First-principles data

ordered K0.2Na0.8Br (No. 71) / DFT (r2SCAN) / E_form -1.92 eV atom⁻¹
In6S7 (No. 11), biaxially strained by -1.5% in the (010) plane / PET-OMat-S (machine-learned potential) / strain energy 2.391 meV atom⁻¹ / average in-plane stress (σ_xx + σ_yy)/2 (tensile > 0) -1.060 GPa
Ni4RhAl5 (No. 123) / MS-PBEl (remark: doubtful: it includes the strain energy of another functional's geometry) / E_form -0.79 eV atom⁻¹
RuCoPbO6 (No. 149), uniaxially strained by -1.5% along [0001] / PBEsol+DMFT / largest screened d-shell local moment in the paramagnetic phase 1.279 μ_B / largest instantaneous d-shell magnetic moment 2.036 μ_B